Simulation summary

Q: What does HSE06 give for RbK(IO3)2 (P2_1/c)?
A: The calculated minimum direct band gap is 5.58 eV.

Task: estimate the HSE06 result for KH (P63/mmc).
Answer: calculated minimum direct band gap 4.57 eV

Q: What does HSE06 give for AlB4O6N (P6_3mc)?
A: The calculated minimum direct band gap is 9.74 eV.

Task: estimate the HSE06 result for the lithium beryllium antimonide LiBeSb (F-43m).
Answer: calculated minimum direct band gap 2.52 eV

Q: What does HSE06 give for CsBr2F (P4/mmm)?
A: The calculated minimum direct band gap is 3.15 eV.

Q: What does HSE06 give for half-Heusler LiMgBi (F-43m)?
A: The calculated minimum direct band gap is 1.12 eV.
In the lab, it shows a band gap of 0.4 eV (antifluorite type).

Task: estimate the r2SCAN result for Na3VO4 (sodium orthovanadate) (C2).
Answer: calculated minimum direct band gap 4.08 eV

Q: What does HSE06 give for Pb3O2(CO3) (Pnma)?
A: The calculated minimum direct band gap is 3.57 eV.

Task: estimate the HSE06 result for Ga2SiF6 (P-3m1).
Answer: calculated minimum direct band gap 5.69 eV and calculated Eg^SOC 5.67 eV

Task: estimate the r2SCAN result for La2ThO4Te (P4/mmm).
Answer: calculated minimum direct band gap 2.47 eV

Q: What does HSE06 give for Cs4BeAs2 (R-3m)?
A: The calculated minimum direct band gap is 1.78 eV.

Q: What does HSE06 give for Sn2OF2 (C2/m)?
A: The calculated minimum direct band gap is 3.27 eV.